DFT results

According to r²SCAN, an O atom (bonded to 1 In, 1 Ga and 2 Zn; 3.23 Å from the defect) at an O vacancy (charge +2; the missing O was bonded to 1 In and 2 Ga; nearest metals Ga at 2.4 Å, Zn at 2.7 Å, Ga at 2.7 Å, In at 2.8 Å and Zn at 2.8 Å) in amorphous InGaZnO4 (cooled at 3 K/ps) (remark: not checked against measurements; a learned potential made the glass; without the cell's charged background, about 0.2 eV higher per unit of positive charge; with the core hole its sign may differ) has an initial-state O 1s core-level binding energy shift relative to the O average in the defect-free film of 0.50 eV and a change in the atom's initial-state O 1s binding energy on introducing the defect of 0.04 eV.